With r2SCAN, we obtain for Sc₂GeSb (space group R-3m) (constrained to the Sc₂SnSb lattice) a lowest optical phonon frequency at Γ (imaginary shown as negative) of 102.5 1/cm.